According to ωB97X-D3(BJ), the product complex of the gas-phase protolysis Ni(CH2CHCH2)2 + HI → Ni(CH2CHCH2)I + CH3CHCH2 (singlet) has a length of the Ni–C bond that is cleaved in the reaction of 2.11 Å, a Mayer bond order (MBO) of the Ni–C bond cleaved during the reaction of 0.92, a length of the H–I bond that is cleaved in the reaction of 3.86 Å, a Mayer bond order (MBO) of the H–I bond cleaved during the reaction of 0.00, a d(Ni–I) for the bond formed by the reaction of 2.48 Å and a Mayer bond order of the new Ni–I bond made by the reaction of 0.84.